RbTl3La2In2O8 (C2/m) by MACE-MPA-0 (machine-learned potential) (remark: doubtful: the cell and its end members may not have kept one structure) -> energy of mixing ΔE_mix (reference states: Rb2LaInO4 and Tl2LaInO4, both in space group P2/m) 5.522 meV/atom
RbTlLaInO4 (P2/m) by GGA-PBEsol -> energy of mixing ΔE_mix (reference states: Rb2LaInO4 and Tl2LaInO4, both in space group P2/m) 0.259 meV/atom
Rb3TlLa2In2O8 (C2/m) by HSE06 hybrid DFT (remark: doubtful: the cell and its end members may not have kept one structure) -> energy of mixing ΔE_mix (reference states: Rb2LaInO4 and Tl2LaInO4, both in space group P2/m) 0.460 meV/atom